First-principles data

We ran r²SCAN on NZP-type BaTi$_{4}$(PO$_{4}$)$_{6}$ and found that its avg. Bader charge (Ba) is 1.70 e, its avg. Bader charge (Ti) is 2.47 e, its avg. Bader charge (P) is 3.91 e and its avg. Bader charge (O) is -1.46 e.
We ran r²SCAN on LaPd4Ag2 (space group I4/mmm) and found that its avg. Bader charge (La) is 1.63 e, its avg. Bader charge (Pd) is -0.40 e and its avg. Bader charge (Ag) is -0.01 e.
When monoclinic Ba$_{6}$PtP$_{2}$ (space group C2/m) is calculated with r2SCAN+rVV10, the avg. Bader charge (Ba) is 0.92 e, the avg. Bader charge (Pt) is -1.75 e and the avg. Bader charge (P) is -1.90 e.
When monoclinic CaMg$_{3}$In$_{9}$ (space group C2/m) is calculated with r²SCAN, the avg. Bader charge (Ca) is 1.40 e, the avg. Bader charge (Mg) is 1.45 e and the avg. Bader charge (In) is -0.64 e.
We ran r2SCAN+U on schafarzikite-type MnSb$_{2}$O$_{4}$ and found that its avg. Bader charge (Mn) is 1.55 e, its avg. Bader charge (Sb) is 1.89 e and its avg. Bader charge (O) is -1.33 e.
We ran r2SCAN+rVV10 on SbAsSe3 (space group P21/m) and found that its avg. Bader charge (Sb) is 0.96 e, its avg. Bader charge (As) is 0.61 e and its avg. Bader charge (Se) is -0.52 e.
We ran r2SCAN+U on orthorhombic MgMnGeO$_{4}$ (space group Imma) and found that its avg. Bader charge (Mg) is 1.75 e, its avg. Bader charge (Mn) is 1.51 e, its avg. Bader charge (Ge) is 2.48 e and its avg. Bader charge (O) is -1.44 e.
We ran r2SCAN+rVV10 on triclinic ZnS$_{2}$O$_{6}$·6H$_{2}$O (space group P-1) and found that its avg. Bader charge (Zn) is 1.47 e, its avg. Bader charge (H) is 0.64 e, its avg. Bader charge (S) is 3.31 e and its avg. Bader charge (O) is -1.31 e.
We ran r2SCAN+rVV10 on C8H8N6O12 (space group P-1) and found that its avg. Bader charge (C) is 0.84 e, its avg. Bader charge (H) is 0.11 e, its avg. Bader charge (O) is -0.67 e and its avg. Bader charge (N) is 0.08 e.
When triclinic NaHg$_{2}$I$_{5}$ (space group P1) is calculated with r2SCAN+rVV10, the avg. Bader charge (Na) is 0.87 e, the avg. Bader charge (Hg) is 0.44 e and the avg. Bader charge (I) is -0.35 e.
We ran r2SCAN+U on PaPuO4 (space group R-3m) and found that its avg. Bader charge (Pa) is 2.96 e, its avg. Bader charge (Pu) is 2.18 e and its avg. Bader charge (O) is -1.28 e.
We ran r2SCAN+rVV10 on trigonal AgPbInCl$_{6}$ (space group P-31c) and found that its avg. Bader charge (Ag) is 0.64 e, its avg. Bader charge (Pb) is 1.37 e, its avg. Bader charge (In) is 1.75 e and its avg. Bader charge (Cl) is -0.63 e.
We ran r²SCAN on tetragonal Zr$_{9}$Pt$_{11}$ (space group I4/m) and found that its avg. Bader charge (Zr) is 1.82 e and its avg. Bader charge (Pt) is -1.49 e.
We ran r²SCAN on orthorhombic Sr$_{2}$Ga$_{3}$ (space group Fdd2) and found that its avg. Bader charge (Sr) is 1.29 e and its avg. Bader charge (Ga) is -0.86 e.
We ran r²SCAN on tetragonal ordered Ta$_{2}$W$_{0.5}$Mo$_{2.5}$ (space group P4/mmm) and found that its avg. Bader charge (Ta) is 0.58 e, its avg. Bader charge (W) is -0.11 e and its avg. Bader charge (Mo) is -0.44 e.
We ran r²SCAN on orthorhombic MgRh$_{5}$ (space group Cmmm) and found that its avg. Bader charge (Mg) is 1.61 e and its avg. Bader charge (Rh) is -0.32 e.
When Sr2PtCu (space group P21/m) is calculated with r²SCAN, the avg. Bader charge (Sr) is 1.30 e, the avg. Bader charge (Pt) is -1.78 e and the avg. Bader charge (Cu) is -0.81 e.
We ran r2SCAN+rVV10 on monoclinic KSrPSe$_{4}$ (space group P2$_{1}$/m) and found that its avg. Bader charge (K) is 0.84 e, its avg. Bader charge (Sr) is 1.53 e, its avg. Bader charge (P) is 0.55 e and its avg. Bader charge (Se) is -0.73 e.
When rhombohedral Ba$_{2}$Mg$_{16}$Ga (space group R3m) is calculated with r²SCAN, the avg. Bader charge (Ba) is 1.05 e and the avg. Bader charge (Ga) is -1.94 e.
When triclinic C$_{10}$H$_{6}$Cl$_{3}$NO$_{2}$S (space group P-1) is calculated with r2SCAN+rVV10, the avg. Bader charge (C) is 0.30 e, the avg. Bader charge (H) is 0.05 e, the avg. Bader charge (O) is -1.18 e, the avg. Bader charge (N) is -1.37 e, the avg. Bader charge (S) is 0.95 e and the avg. Bader charge (Cl) is -0.18 e.
When tetragonal Y$_{2}$AgGa$_{2}$ (space group P4/mbm) is calculated with r²SCAN, the avg. Bader charge (Y) is 1.56 e, the avg. Bader charge (Ag) is -0.94 e and the avg. Bader charge (Ga) is -1.09 e.
When Ce3CrN6 (space group Cmc21) is calculated with r²SCAN, the avg. Bader charge (Ce) is 2.12 e, the avg. Bader charge (Cr) is 1.78 e and the avg. Bader charge (N) is -1.36 e.
We ran r²SCAN on monoclinic CaLaO$_{2}$(O$_{2}$) (space group Cm) and found that its avg. Bader charge (Ca) is 1.60 e, its avg. Bader charge (La) is 2.09 e and its avg. Bader charge (O) is -0.92 e.
We ran r²SCAN on orthorhombic Pd$_{5}$AuIn$_{2}$ (space group Pbam) and found that its avg. Bader charge (Pd) is -0.27 e, its avg. Bader charge (Au) is -0.38 e and its avg. Bader charge (In) is 0.88 e.
When tetragonal TiNb$_{2}$Ga$_{4}$ (space group I4/mmm) is calculated with r²SCAN, the avg. Bader charge (Ti) is 1.29 e, the avg. Bader charge (Nb) is 0.66 e and the avg. Bader charge (Ga) is -0.65 e.
We ran r²SCAN on orthorhombic Hf$_{3}$AsN (space group Cmcm) and found that its avg. Bader charge (Hf) is 1.30 e, its avg. Bader charge (As) is -1.91 e and its avg. Bader charge (N) is -1.98 e.
When Rb2HfBr4F2 (space group C2/m) is calculated with r2SCAN+rVV10, the avg. Bader charge (Rb) is 0.87 e, the avg. Bader charge (Hf) is 2.56 e, the avg. Bader charge (Br) is -0.69 e and the avg. Bader charge (F) is -0.77 e.
We ran r²SCAN on tetragonal Y$_{2}$MgIr$_{4}$Ga$_{3}$ (space group P-4m2) and found that its avg. Bader charge (Y) is 1.86 e, its avg. Bader charge (Mg) is 1.55 e, its avg. Bader charge (Ir) is -1.58 e and its avg. Bader charge (Ga) is 0.34 e.
When In2TiBr2Cl4 (space group C2/m) is calculated with r2SCAN+U+rVV10, the avg. Bader charge (In) is 0.84 e, the avg. Bader charge (Ti) is 2.08 e, the avg. Bader charge (Br) is -0.59 e and the avg. Bader charge (Cl) is -0.65 e.
When monoclinic Mg$_{13}$Fe (space group C2/m) is calculated with r²SCAN, the avg. Bader charge (Mg) is 0.66 e and the avg. Bader charge (Fe) is -7.31 e.
When tetragonal La$_{2}$Pd$_{2}$Al (space group P4/mbm) is calculated with r²SCAN, the avg. Bader charge (La) is 1.40 e, the avg. Bader charge (Pd) is -1.28 e and the avg. Bader charge (Al) is -0.23 e.
When tetragonal MgCu$_{3}$ (space group I4/mmm) is calculated with r²SCAN, the avg. Bader charge (Mg) is 1.58 e and the avg. Bader charge (Cu) is -0.53 e.